Within r2SCAN ΔSCF, an In atom (with a share of the trapped electrons; neighbours O at 2.14, 2.18, 2.18 and 2.59 Å; nearest metal Zn at 2.64 Å; 2.88 Å from the defect) at an O vacancy holding one H (charge -1; as H on metal; the missing O was bonded to 1 Ga and 2 Zn; nearest metals Ga at 1.8 Å, Zn at 2.1 Å, Zn at 2.6 Å, In at 2.9 Å and Ga at 3.1 Å) in low-density amorphous InGaZnO₄ (5.53 g/cm³) (remark: not checked against measurements; a learned potential made the glass; the structure isn't a minimum in HSE06; it may ionize in a larger cell; metals trap two of the electrons, and in HSE06 such forms are almost never as stable as charge +1; includes a lasting rearrangement of the glass; without the cell's charged background, about 0.2 eV higher per unit of positive charge) is found to have a XPS chemical shift ΔE_b of the In 3d level relative to its mean in the defect-free film of -0.69 eV.